Computed values

Task: estimate the r2SCAN+rVV10 result for Pb₂CdO₂BrCl (Cm).
Answer: exfoliation energy 22.1 meV/Å², exfoliation energy 75 meV/atom, layer step in vacuum level 0.09 eV and layer thickness between outermost nuclei 3.90 Å

Task: estimate the r2SCAN+rVV10 result for the silver tungsten sulfide Ag₂WS₄ (P-42m).
Answer: exfoliation energy 14.7 meV/Å², exfoliation energy 72 meV/atom and exfoliation energy from a better stacking 18.8 meV/Å²

Q: What does r2SCAN+rVV10 give for InGeTe₃ (R-3)?
A: The exfoliation energy is 17.1 meV/Å², the exfoliation energy is 76 meV/atom, the layer ionisation energy is 5.54 eV and the layer electron affinity is 4.22 eV.

Task: estimate the r2SCAN+rVV10 result for NaPH2Se2 (C2/m).
Answer: exfoliation energy 16.4 meV/Å², exfoliation energy 51 meV/atom, layer ionisation energy 5.86 eV and layer electron affinity 2.66 eV